Calculated properties

gaseous Mn(OAc)2 (name: bis(acetato)manganese) was studied in ωB97X-D3(BJ), where its Mn–O distance (center to ligand) equals 2.104 angstrom, its minimum O-Mn-O angle equals 63 deg and its widest O–Mn–O angle equals 137 deg.

gaseous Mn(dmamp)2 (dmamp: 1-dimethylamino-2-methyl-2-propoxo) was studied in PBE0-D3(BJ), where its Mn-O bond length (central atom to ligand) equals 1.911 angstrom, its Mn-N bond length (central atom to ligand) equals 2.328 angstrom, its q_IAO of the central Mn equals 1.30 e and its Bader charge of the central Mn atom equals 1.41 e.